Calculated properties

1. monoclinic HfO₂ (-111) surface after fluorination (18.3 × 10¹⁴ F atoms/cm²), F atom (bonded to W, and to Hf of the surface) of intact adsorbed WF6, adsorption density 0.76 nm⁻²: HSE06 ΔSCF on r2SCAN+rVV10 geometries (remark: its lab check passed, but had no case like this; the surface is metastable, as it has a lower form; a bond of the surface opens) E_B(F 1s) (adsorbate-free surface E_vac = 0, calibrated to one experimental line) 693.48 eV